First-principles data

Task: estimate the DFT-PBEsol result for Sn2Si3C4Ge in R3m, #160 (6 GPa) (remark: without LO-TO splitting).
Answer: ω_max(Γ) 854 cm-1

Task: estimate the DFT-PBEsol result for Zr3TiO in Pm-3m, #221 (remark: without LO-TO splitting).
Answer: ω_max(Γ) 518 cm-1

Q: What does PET-OMat-S (machine-learned potential) give for AgNiP in I4/mmm, #139 (remark: without LO-TO splitting)?
A: The ω_max(Γ) is 312 cm-1.

Task: estimate the hybrid DFT (HSE06) result for Sr2BaGa in P4mm, #99 (remark: without LO-TO splitting).
Answer: ω_max(Γ) 106 cm-1

Task: estimate the DFT-PBEsol result for LaRu2In2C in P4/mmm, #123 (remark: without LO-TO splitting).
Answer: ω_max(Γ) 386 cm-1

Task: estimate the rVV10 result for SrPb2O2I2 in C2/m, #12 (biaxial ε_∥ = +3%, (001) plane) (remark: without LO-TO splitting).
Answer: ω_max(Γ) 378 cm-1

Task: estimate the DFT (r2SCAN) result for Sr2CaSe3 in P-3m1, #164 (remark: without LO-TO splitting).
Answer: ω_max(Γ) 232 cm-1

Task: estimate the DFT-PBEsol result for ScCu4Al in F-43m, #216 (remark: without LO-TO splitting).
Answer: ω_max(Γ) 347 cm-1

Task: estimate the DFT (r2SCAN) result for Ta2Co in I4/mcm, #140 (remark: without LO-TO splitting).
Answer: ω_max(Γ) 327 cm-1

Task: estimate the DFT (r2SCAN) result for HgCdSe2 in P3m1, #156 (keeping the HgZnSe2 lattice) (remark: without LO-TO splitting).
Answer: ω_max(Γ) 223 cm-1

Q: What does DFT (r2SCAN) give for PtZn2 in P-3m1, #164 (remark: without LO-TO splitting)?
A: The ω_max(Γ) is 208 cm-1.

Task: estimate the DFT (r2SCAN) result for BaLa2O3 in P-3m1, #164 (remark: without LO-TO splitting).
Answer: ω_max(Γ) 322 cm-1

Task: estimate the DFT-PBEsol result for Sc2TiO in Cmmm, #65 (remark: without LO-TO splitting).
Answer: ω_max(Γ) 529 cm-1

Task: estimate the MACE-MPA-0 (machine-learned potential) result for SrMg2Si2O7 in Imm2 (remark: without LO-TO splitting).
Answer: ω_max(Γ) 832 cm-1

Task: estimate the PET-OMat-S (machine-learned potential) result for FeCo3Pd2 in P2/m, #10 (remark: without LO-TO splitting).
Answer: ω_max(Γ) 258 cm-1

Task: estimate the r2SCAN+D3(BJ)-ATM result for Sr5MgO6 in C2/m, #12 ((100)-plane biaxial strain: +3%, cell clamped out of plane) (remark: without LO-TO splitting).
Answer: ω_max(Γ) 439 cm-1

Task: estimate the MACE-MPA-0 (machine-learned potential) result for Cr3Co4Zn in R-3m, #166 (remark: without LO-TO splitting).
Answer: ω_max(Γ) 230 cm-1

Task: estimate the DFT (r2SCAN) result for RbHgAlF6 in P312, #149 (remark: without LO-TO splitting).
Answer: ω_max(Γ) 561 cm-1

Task: estimate the DFT-PBEsol result for LiTiRuSb in F-43m, #216 (remark: without LO-TO splitting).
Answer: ω_max(Γ) 415 cm-1

Q: What does PET-OMat-S (machine-learned potential) give for Ga5As4Sb in I-4m2, #119 (remark: without LO-TO splitting)?
A: The ω_max(Γ) is 255 cm-1.

Task: estimate the PET-OMat-S (machine-learned potential) result for TiWPtAl5 in Pmm2, #25 (remark: without LO-TO splitting).
Answer: ω_max(Γ) 376 cm-1

Q: What does DFT-PBEsol give for RbCa2Cl5 in Immm (+1.2% shear strain between [010] and [100]) (remark: without LO-TO splitting)?
A: The ω_max(Γ) is 253 cm-1.

Q: What does DFT (r2SCAN) give for Mg2ZnCdPt2O8 in Imm2, #44 (uniaxial ε_[010] = +1%, ε_⊥ = 0) (remark: without LO-TO splitting)?
A: The ω_max(Γ) is 675 cm-1.

Q: What does DFT-PBEsol give for WV2TaC4 in Pmm2 (remark: without LO-TO splitting)?
A: The ω_max(Γ) is 710 cm-1.